DFT results

| crystal | space group | case | theory | result |
|---|---|---|---|---|
| K2Mg2SbP | P21/m | 2 + 2 superlattice | PBEsol | volume 28.0 A^3/atom |
| Zn<sub>3</sub>HgSSeTe<sub>2</sub> | Cm | - | PET-OMAD-S (machine-learned potential) | ΔE<sub>f</sub> -0.43 eV per atom |
| SnMoTe<sub>4</sub> | Cm | - | r2SCAN+rVV10 | average distance from the Te site to the atoms in its nearest-neighbour shell 2.829 Å |
| Hg<sub>2</sub>SbPO<sub>4</sub>I<sub>2</sub> | Pm | - | vdW-DF2 | harmonic mean of the directional hole effective masses 6.254 m_0; largest normal-mode wavenumber at the simulation cell's Brillouin-zone center 746.2 cm-1 |
| La2Ru2Zn | Immm | - | r2SCAN | density of states N(E) averaged over approximately E<sub>F</sub> ± 0.2 eV 0.556 states/eV per atom; orientationally averaged unscreened plasma frequency 3.460 eV; product of resistivity and electron mean free path, averaged over directions 19.79 10⁻¹⁶ Ω m² |
| LuAuOSe | Cmme | - | PBEsol | compression modulus 97 GPa |
| CsAg<sub>3</sub>Br<sub>4</sub> | Pm-3m | - | LDA | double refraction (n<sub>e</sub> − n<sub>o</sub>) 0.000 |
| YGa<sub>2</sub> | P6/mmm | - | BLYP | density of states N(E) averaged over approximately E<sub>F</sub> ± 0.4 eV 0.426 states/eV per atom |
| Hf<sub>4</sub>N | Cmmm | - | PET-OMat-S (machine-learned potential) | ΔE<sub>f</sub> -0.73 eV per atom |
| Na<sub>3</sub>AuO | Pm-3m | - | WC | volume 18.7 A^3/atom |
| RaSnCl<sub>3</sub>F<sub>3</sub> | P1 | - | r2SCAN | static ε<sub>r</sub> 6.7 |
| KIBr<sub>2</sub> | P6<sub>3</sub>/mmc | - | PBEsol | static ε<sub>r</sub> 6.0 |
| Nb<sub>2</sub>Ni<sub>3</sub>RhAl<sub>6</sub> | I4mm | at 20 GPa | PBEsol | volume 12.3 A^3/atom |
| Ta<sub>8</sub>Hg | I4/mmm | - | r2SCAN+SOC | volume 18.2 A^3/atom |
| rock-salt RaSe | Fm-3m | - | DD-r2SCANH | theoretical E<sub>gap</sub> 3.78 eV |
| Ti2Au3 | P4/nmm | - | BEEF-vdW | density of states N(E) averaged over approximately E<sub>F</sub> ± 0.2 eV 0.587 states/eV per atom; spin polarisation near the Fermi level 19.15 %; max. atomic spin moment m<sub>s</sub> 0.398 μB |